Hf3Se in Cmcm / DFT (PBEsol) / density of states within about 0.4 eV of the Fermi level: 0.634 states/eV per atom
Hf2Ti2BiSb in I4mm, Cd substituting for Sb, 1 in 5 / DFT (r2SCAN) / density of states within about 0.4 eV of the Fermi level: 0.673 states/eV per atom
Ba2TaNbO6 in Fm-3m / DFT-LDA / density of states within about 0.4 eV of the Fermi level: 0.254 states/eV per atom
Al2Zr2Si2C5 in R-3m, No. 166, neutral Al_{Zr}, 33-atom cell / DFT (PBEsol) / density of states within about 0.4 eV of the Fermi level: 0.117 states/eV per atom
AgCo3Nb2 in Ama2, No. 40, neutral Ag_{Co} (site 1 of 3), 36-atom cell / DFT (r2SCAN) / density of states within about 0.4 eV of the Fermi level: 1.117 states/eV per atom
AlPt2Sc3 in C2/m, No. 12 / r2SCAN+SOC / density of states within about 0.4 eV of the Fermi level: 0.568 states/eV per atom
AlGaZr6 in P-6m2, No. 187 / DFT-LDA / density of states within about 0.4 eV of the Fermi level: 0.920 states/eV per atom
Au2RhSc in I-4m2, No. 119, Cu_{Au} (site 2 of 2), 1 in 16 / vdW-DF3-opt2 / density of states within about 0.4 eV of the Fermi level: 0.478 states/eV per atom
Mn3Si4 in I4/mmm, Zn substituting for Si (next to 8 Mn and 6 Si), 1 in 20 / DFT (r2SCAN) (remark: doubtful: the cells may be in different spin or electronic states, so their differences needn't come from the stated change) / density of states within about 0.4 eV of the Fermi level: 0.301 states/eV per atom / spin polarisation near the Fermi level: -37.23 % / net spin moment of the cell: 6.162 μB / largest spin moment on one atom: 1.930 μB
La2AsSe in I41/amd, No. 141 / r2SCAN+SOC / density of states within about 0.4 eV of the Fermi level: 0.415 states/eV per atom
SrCaNiZn in R3m, neutral Zn-on-Ni antisite, 28-atom cell / HISS / density of states within about 0.4 eV of the Fermi level: 0.543 states/eV per atom
Zr3MgN in Pm-3m, No. 221, Bi_{Zr}, 1 in 24 / vdW-DF2 / density of states within about 0.4 eV of the Fermi level: 0.662 states/eV per atom